- MoAu8 (I4/mmm): DFT (r2SCAN) N(E) within ~0.2 eV of E_F 0.544 states/eV per atom, spin polarization near the Fermi level -7.11 %, largest local magnetic moment (spin contribution) 2.494 μ_B
- NiPd5In4 (C2/m, No. 12): DFT (r2SCAN) (remark: doubtful) N(E) within ~0.2 eV of E_F 0.387 states/eV per atom
- Li2O (Pnma, No. 62), (100) biaxial strain, ε = +3%: rigid-ion Morse (force field) strain energy E_s 8.231 meV per atom, average in-plane stress (tensile positive) 5.183 GPa
- UPTe (I4/mmm, No. 139): PET-OMat-S (machine-learned potential) E_form -0.78 eV atom⁻¹
- Ge3H10Cl2N2O4 (P-1, No. 2): rVV10 calculated minimum direct band gap 3.749 eV
- Mg2Sc2Co (I4/mmm, No. 139), at 8 GPa: DFT (PBEsol) a-axis length 3.048 angstrom, unit cell dimension c 18.83 angstrom, D_calc 3.747 g/cm^3, mean NN distance 2.749 angstrom, shortest Sc–neighbor distance in the first coordination shell 2.614 angstrom, longest Sc–neighbour distance in the first coordination sphere 3.096 angstrom
- SnCl3Br (Pmn21), at 1 GPa: PBEsol+D3(BJ) hole effective mass (harmonic mean over directions) 1.874 m0
- Sn2Zr2O (P4/mmm, No. 123): hybrid DFT (HSE06) (remark: doubtful: it includes the strain energy of another functional's geometry) E_form -0.80 eV atom⁻¹
- ZnAl4As4S (R3m, No. 160), (0001) plane strained biaxially by -3.6%, remaining dimensions unchanged: hybrid DFT (HSE06) mean NN distance 2.357 angstrom, shortest Zn–neighbor distance in the first coordination shell 2.379 angstrom, longest Zn–neighbour distance in the first coordination sphere 2.383 angstrom
- PtTl2F6 (P-3m1, No. 164), -3% uniaxial deformation along [1-100]: DFT (r2SCAN) a-axis length 5.843 angstrom, unit cell dimension c 4.784 angstrom, D_calc 8.249 g/cm^3, mean NN distance 2.154 angstrom, shortest Tl–neighbor distance in the first coordination shell 2.835 angstrom, longest Tl–neighbour distance in the first coordination sphere 3.053 angstrom
- Ti5Co6Cu (Immm, No. 71): DFT (r2SCAN) a-axis length 4.045 angstrom, unit-cell parameter b 6.116 angstrom, unit cell dimension c 12.04 angstrom, D_calc 7.318 g/cm^3, mean NN distance 2.474 angstrom
- W2S3 (P2_1/m, No. 11), (001) plane strained biaxially by +1%, remaining dimensions unchanged: DFT (PBEsol) N(E) within ~0.2 eV of E_F 0.399 states/eV per atom, strain energy E_s 2.623 meV per atom, average in-plane stress (tensile positive) 2.772 GPa
- NaBiTi2O6 (C2/c, No. 15): hybrid DFT (HSE06) calculated band gap 4.66 eV; vs experiment: Na0.5Bi0.5TiO3 (alloy, R3c): optical gap = 3.03 eV (ceramic, direct-gap Tauc plot, UV-visible Tauc plot)
- OF2 (Pnma): r2SCAN+D3(BJ) (remark: doubtful) mean NN distance 1.417 angstrom, shortest O–neighbor distance in the first coordination shell 1.416 angstrom, longest O–neighbour distance in the first coordination sphere 1.418 angstrom
- ordered AlAs0.75Sb0.25 (I2_12_12_1, No. 24): MACE-MPA-0+D3(BJ) (machine-learned potential) longitudinal wave speed c_L in a polycrystal 5.580 km/s, transverse wave speed c_T in a polycrystalline solid 2.848 km/s, Debye temperature derived from elastic moduli 329.4 K
- ZrFeRhGa (F-43m, No. 216): DFT (r2SCAN) bulk modulus B_0 194 GPa
- Co2LiSi (Fm-3m, No. 225): DFT (r2SCAN) D_calc 6.418 g/cm^3, mean NN distance 2.342 angstrom, a-axis length 5.409 angstrom, average distance from the Li site to its 8 nearest neighbors 2.342 angstrom
- Ti3Sn (Pm-3m): MS2 (remark: doubtful) avg. Fermi velocity v_F 1.875 10⁵ m/s
- TaVMn (Imma, No. 74): SevenNet-l3i5 (machine-learned potential) lowest ω_opt(Γ) (< 0 if imaginary) 108.4 cm⁻¹
- Zr3Bi2As (Cmcm), on the lattice of Zr3Bi2Sb: DFT (PBEsol) bulk modulus B_0 81 GPa
- LiHfIrGe (F-43m, No. 216): DFT (PBEsol) C44 110.6 GPa, Hill-averaged Poisson ratio 0.302, longitudinal wave speed c_L in a polycrystal 4.632 km/s, transverse wave speed c_T in a polycrystalline solid 2.468 km/s, Debye temperature derived from elastic moduli 334.4 K
- GeSi5 (P2/c, No. 13), (001) plane strained biaxially by +3%, remaining dimensions unchanged: BEEF-vdW CBM effective mass 0.28 m0
- CdMnGe (P4/nmm): hybrid DFT (HSE06) total magnetic moment per atom 0.00 μ_B/atom
- MnCo5Zn6 (Cmmm, No. 65): PET-OMat-S (machine-learned potential) bulk modulus B_0 146 GPa
- Ni (Fm-3m, No. 225), -1.5% uniaxial deformation along [111]: r2SCAN+SOC N(E) within ~0.2 eV of E_F 1.283 states/eV per atom, largest local magnetic moment (spin contribution) 0.731 μ_B, largest orbital moment magnitude on any atom 0.048 μ_B; vs experiment: unstrained Ni (fcc, Fm-3m): ordered moment = 0.6 μB (for Ni, 0 K, neutron diffraction)
- Bi2Si3O9 (P6_3/m, No. 176), at 6 GPa: DFT (r2SCAN) volume 12.8 Å^3/atom
- Cu4Zr2Te5S (Cm, No. 8), (001) plane strained biaxially by +4.5%, remaining dimensions unchanged: hybrid DFT (HSE06) calculated band gap 0.92 eV
- Pd2In3 (P-3m1, No. 164), (10-10) plane strained biaxially by -3%, remaining dimensions unchanged: DFT (PBEsol) (remark: doubtful) strain energy E_s 31.63 meV per atom
- Cr2Co3Ir3 (Fmmm), +2.25% uniaxial strain along [100], other dimensions held: DFT (r2SCAN) (remark: doubtful) N(E) within ~0.2 eV of E_F 0.755 states/eV per atom, spin polarization near the Fermi level -46.58 %, largest local magnetic moment (spin contribution) 2.803 μ_B
- Ga3NAs2 (I-4m2, No. 119), (001) biaxial strain, ε = +0.8%: DFT-LDA volume 18.2 Å^3/atom
- Hf5FeAg4 (P4/mmm, No. 123): rev-vdW-DF2 N(E) within ~0.2 eV of E_F 0.929 states/eV per atom, spin polarization near the Fermi level 6.58 %, largest local magnetic moment (spin contribution) 0.547 μ_B
- Cs2Hg2Se3 (C2/m, No. 12): DFT (r2SCAN) CBM effective mass 0.21 m0